wurtzite ZnO (P63mc), Mn on Zn's site, neutral, 5 unpaired electrons
functional: r²SCAN
displacement of Mn from the lattice site: 0.01 Å